crystal; symmetry; measured; method; calculated Eg (DD-RSH-CAM) [eV]
ordered K2Se0.5S0.5; P4/mmm, #123; -; DD-RSH-CAM; 4.54
wurtzite cadmium sulfide; -; band gap 2.42 eV (hexagonal); DD-RSH-CAM; 2.82
Al2Cs3H3F6; P63/m, #176; -; DD-RSH-CAM; 7.93
Mg11(CN2)9(OH)2Cl2; P-3m1, #164; -; DD-RSH-CAM; 4.28